First-principles data

* YAgTe2 in P3m1: r²SCAN+rVV10 cell volume per atom 31 Å³ per atom
* CsTa5Te10 in Amm2: r²SCAN+rVV10 cell volume per atom 36 Å³ per atom
* Ni26Bi15S16 in P1: r²SCAN+rVV10 cell volume per atom 18 Å³ per atom
* TaBe in Fd-3m: DFT-r2SCAN cell volume per atom 13 Å³ per atom
* Li3La3Sb4 in I-43d: DFT-r2SCAN cell volume per atom 26 Å³ per atom
* Ba2Au2Ge in Immm: DFT-r2SCAN cell volume per atom 28 Å³ per atom
* Ba2La3Ru3 in P63/mcm: r²SCAN+rVV10 cell volume per atom 29 Å³ per atom
* ScInTiO5 in Pnma: DFT-HSE06 cell volume per atom 12 Å³ per atom
* Mo3Se2S20 in P1: r²SCAN+rVV10 cell volume per atom 25 Å³ per atom
* NiBe3 in I4/mmm: DFT-r2SCAN cell volume per atom 8 Å³ per atom
* NiAl4GeO9 in P-1: r²SCAN+U cell volume per atom 9 Å³ per atom
* Hf2TiC3 in P-3m1: DFT-r2SCAN cell volume per atom 12 Å³ per atom
* AgInGeS4 in Pnma: DFT-r2SCAN cell volume per atom 22 Å³ per atom
* LuScAl2O6 in P2_1/m: DFT-HSE06 cell volume per atom 10 Å³ per atom
* Ti6PoS14 in R-3: HSE06+D3 cell volume per atom 21 Å³ per atom
* MgHf2N3F in R-3m: r²SCAN+rVV10 cell volume per atom 11 Å³ per atom